Formula & Case & Functional & Remark & log10 of the upper-bound first-order rate constant (s⁻¹) in the high-pressure limit at 200 °C & log10 of the upper-bound first-order rate constant (s⁻¹) in the high-pressure limit at 300 °C & log10 of the upper-bound first-order rate constant (s⁻¹) in the high-pressure limit at 400 °C \\
\hline
gas-phase reaction AuMe(py) → AuMe + pyridine & py: pyridine & a collision-limit estimate on PBE0-D3(BJ) & not checked against measurements & 2.9 & 5.5 & 7.2 \\
gas-phase reaction GeF4(NMe3) → GeF4 + NMe3 & - & a collision-limit estimate on ωB97M-V//PBE0-D3(BJ) & not checked against measurements & 8.3 & 10.1 & 11.3 \\